Calculated properties

| crystal | system | method | remark | result |
|---|---|---|---|---|
| a-InGaO (In:Ga = 1:1) | O vacancy (charge +1; the missing O was bonded to 1 In and 2 Ga; nearest metals Ga at 1.6 Å, In at 2.1 Å, Ga at 2.8 Å, In at 3.4 Å and Ga at 3.5 Å) | LAK on r2SCAN geometries | not checked against measurements; a learned potential made the glass | RMS field spread σB of the whole In, Ga and H EPR hyperfine pattern about its center of gravity 98.5 mT; rms width of the whole ESR spectrum from In, Ga and H hyperfine coupling with the dominant nucleus omitted 60.2 mT; unpaired-spin participation ratio relative to the cell size (about 180 atoms) 0.045 |
| a-InGaZnO4 obtained at a quenching rate of 3 K ps⁻¹ | O vacancy with one H 4.1 Å away (charge 0; as H on metal; the missing O was bonded to 1 In, 1 Ga and 1 Zn; the metals nearest to the vacant site are In at 2.2 Å, Zn at 2.3 Å, In at 2.5 Å, Zn at 2.5 Å and Zn at 3.2 Å) | r2SCAN meta-GGA | not checked against measurements; a learned potential made the glass; the structure isn't a minimum in HSE06; it may ionize in a larger cell; this form is never the stable one in HSE06 | RMS field spread σB of the whole In, Ga and H EPR hyperfine pattern about its center of gravity 241.1 mT; rms width of the whole ESR spectrum from In, Ga and H hyperfine coupling with the dominant nucleus omitted 75.6 mT; unpaired-spin participation ratio relative to the cell size (about 170 atoms) 0.090 |